[DFT-r2SCAN] LaY₂Al₂ in P4/mbm, #127: Al 3p PDOS per atom integrated over occupied states = 2.3, Al 3p-band center vs. EF (occupied states) = -1.62 eV
[DFT-r2SCAN] Sr2Rh4Sn3 in Cmce: Rh 4d PDOS per atom integrated over occupied states = 8.6, Rh 4d-band center vs. EF (occupied states) = -2.07 eV, Sn 5s PDOS per atom integrated over occupied states = 1.4, Sn 5s-band center vs. EF (occupied states) = -7.88 eV, Sn 5p PDOS per atom integrated over occupied states = 2.8, Sn 5p-band center vs. EF (occupied states) = -3.12 eV